Computed values

The (011) surface of Sc2SeS2 (Immm) (sites: 1) was studied in the study of adsorption in the RPA (on RPBE's orbitals and r2SCAN's structures), where its E_ads^RPA(H2O) equals -0.91 eV.
Within r2SCAN+rVV10, the (11-20) surface of BaGaGe (P63/mmc) is found to have an E_surf of 0.83 J m-2.